DFT results

| compound | space group | method | formation energy per atom [eV atom⁻¹] |
|---|---|---|---|
| CsGaTe2 | C2/c | DFT-r2SCAN | -0.9 |